compound, symmetry, system, method, remark, result
N in an interstitial site of the (112) symmetric tilt grain boundary about [11̄0] in θ-CuAl₂, -, solute coverage of one atom per 0.83 nm², r2SCAN meta-GGA, not checked against measurements; it's nearly two separate defects in one place, "segregation energy at the most stable site, relative to an interstitial site in bulk CuAl₂ (negative = favourable) -0.07 eV"
zinc blende aluminium phosphide, F4̄3m, Rh on the Al site, r2SCAN meta-GGA, the spin is unsure, unpaired-spin count for q = +2 0.0; unpaired-spin count for q = +1 1